compound & space group & system & functional & remark & result \\
\hline
Ba$_4$Sn$_2$TiRuO$_{12}$ & I4/mmm, No. 139 & - & MACE-MPA-0 (machine-learned potential) & - & bulk modulus 142 GPa \\
Zr$_2$GeSiO$_8$ & I$\bar{4}$, No. 82 & - & HSE06@PBE & - & calculated widest gap near the Fermi level 6.219 eV; calculated gap between filled and empty levels 6.219 eV \\
Li$_4$Na$_2$HgPb & P4/mmm, No. 123 & - & PET-OMat-S (machine-learned potential) & - & volume 21.3 Å³/atom \\
ScTlS$_2$ (11$\bar{2}$0) surface & P6$_3$/mmc, No. 194 & 9.5 Å slab & DFT-PBE & - & ionization energy 4.27 eV \\
TiMnGa$_2$ (110) surface & Pmmm, No. 47 & 8.8 Å slab & DFT-PBEsol & - & mean distance to the nearest neighbour 2.613 Å; distance between the film's outermost nuclei 6.969 Å; shortest distance between two atoms 2.576 Å \\
Zr$_2$Fe (101) surface & I4/mcm, No. 140 & 4.2 Å slab & DFT-PBEsol & - & work function 3.66 eV \\
Ga2AlAs2Sb & Cm & - & SevenNet-0 (machine-learned potential) & - & energy of formation -0.32 eV/atom \\
ordered Ge$_{0.5}$Si$_{0.5}$O$_2$ & Cmmm, No. 65 & N-on-O substitution (next to 1 Ge and 2 Si), site fraction 1/16 & SevenNet-l3i5 (machine-learned potential) & - & substitution energy 4.94 eV \\
germanium & P6$_3$/mmc, No. 194 & substitutional Zn atom (site 1 of 2), site fraction 1/36 & DFT-PBEsol & doubtful: the cells may differ in a second way, such as a distortion that only some of them made, so their differences needn't come from the stated change & lattice constant a 2.967 Å; lattice constant c 9.654 Å; mean distance from the doped site to its 12 nearest neighbours 2.977 Å; change in volume per atom -0.334 % \\
TaMoSe$_4$ & - & neutral Mo-site vacancy in a sheet, supercell of 36 atoms & DFT-PBE & - & height between the outermost atoms 3.664 Å; mean outward shift of the defect site's first shell of neighbours 0.004 Å; largest shift of a host atom 0.242 Å \\
MgZn5Se3Te3 & P3m1 & neutral H interstitial, 36-atom cell, from the pure elements & DFT-PBEsol & - & defect formation energy 0.96 eV \\
ordered Ge$_{0.75}$Si$_{0.25}$ & P$\bar{1}$, No. 2 & neutral H in an interstitial position, supercell of 32 atoms & DFT-PBEsol & - & largest shift of a host atom 0.491 Å \\
TiBrCl (100) surface & P4/nmm, No. 129 & 11.5 Å slab & DFT-PBE & - & electron affinity 3.88 eV \\
ordered Sb$_2$Se$_{1.5}$Te$_{1.5}$ & C2/m, No. 12 & - & PBE+D3(BJ) & doubtful: the gap is so narrow that the bands may be inverted & hole mass (harmonic mean over directions) 0.204 m_e \\
RuNi7Si4 & C2/m & (100) surface, 5.1 Å film & PET-OMat-S (machine-learned potential) & - & surface energy 1.95 J/m2 \\
HfSn$_2$Te$_5$Se & - & two-dimensional structure & DFT-PBEsol & doubtful & work function 5.23 eV \\
ordered W$_{0.5}$Mo$_{0.5}$N & P3m1, No. 156 & - & MACE-MPA-0 (machine-learned potential) & - & elastic constant C44 41.06 GPa \\
PtCuSn$_2$ (10$\bar{1}$0) surface & P$\bar{3}$m1, No. 164 & 7.0 Å slab & DFT (LDA) & doubtful: the k-mesh, or the interpolation on it, may be too coarse & density of states within about 0.2 eV of the Fermi level 0.453 states/eV per atom \\
CdZnS2 & R3m & (11-20) surface, 4.0 Å film & DFT-PBE & - & ionization energy 6.09 eV \\
W$_2$MoSi$_6$ (001) surface & C222, No. 21 & 6.6 Å slab & DFT-r2SCAN & - & surface energy 2.18 J/m2 \\
Ga$_5$AlN$_3$P$_3$ & P3m1, No. 156 & Si-on-N substitution (next to 3 Al and 1 Ga), site fraction 1/9 & DFT-r2SCAN & doubtful & substitution energy 2.77 eV \\
ordered PdGe$_{0.5}$Si$_{0.5}$ (100) surface & Pmn2$_1$, No. 31 & 3.5 Å slab & DFT-PBEsol & - & work function 4.71 eV \\
delta′-NbN & P63/mmc & (10-10) surface, 7.7 Å film & DFT-PBEsol & - & density of states within about 0.2 eV of the Fermi level 0.477 states/eV per atom \\
Na$_4$IrO$_4$ (001) surface & I4/m, No. 87 & 7.0 Å slab & DFT-PBE & doubtful: it includes the strain energy of another functional's geometry & surface energy 0.45 J/m2 \\